First-principles data

| crystal | space group | method | remark | result |
|---|---|---|---|---|
| 2D heterostructure ZrNBr/phosphorene | - | r2SCAN+rVV10 with HSE06 band edges | - | electron barrier from the lower sheet into the upper -0.589 eV |
| AlZnV4 | P4/mmm, tetragonal | r2SCAN meta-GGA | - | volume 14.0 Å³/atom |
| CsPbCl3(100) (Pm-3m)/BaS(100) (Fm-3m) | - | r2SCAN+rVV10 with HSE06 band edges | - | valence offset (film less substrate) 0.934 eV; conduction offset (film less substrate) -0.579 eV |
| NaCl(100) (Fm-3m)/KErS2(10-14) (R-3m) | - | r2SCAN+rVV10 with HSE06 band edges | 4f levels left out | valence offset (film less substrate) -2.65 eV; conduction offset (film less substrate) 0.835 eV |